First-principles data

r2SCAN meta-GGA gives P_{i} in orthorhombic Si2CN4 (Aea2, No. 41) a nearest-neighbor P-C distance (charge state -3) of 1.88 angstrom.